Simulation summary

gas-phase reaction CoF2 + SiH4 → CoHF + SiH3F by transition-state theory on ωB97M-V//PBE0-D3(BJ) (remark: not checked against measurements; oxidative addition wasn't searched) → log10 of the reaction frequency per molecule (s⁻¹) in 100 Pa of co-reactant at 200 °C 1.9, log10 of the reaction frequency per molecule (s⁻¹) in 100 Pa of co-reactant at 300 °C 2.2, log10 of the reaction frequency per molecule (s⁻¹) in 100 Pa of co-reactant at 400 °C 2.5